First-principles data

* cubic-derived (Fm-3m) ZrO2 (100) film with 8 layers of metal ions and vacuum on both sides, bare, held to its symmetry: HSE06 on r²SCAN+rVV10 geometries (remark: not checked against measurements; keeps its phase only while its symmetry is held; the k-mesh can miss a band edge) ionisation energy (mean of both faces) 7.68 eV, EA (average of both surfaces) 3.90 eV, theoretical bandgap energy (counting any surface states) 3.77 eV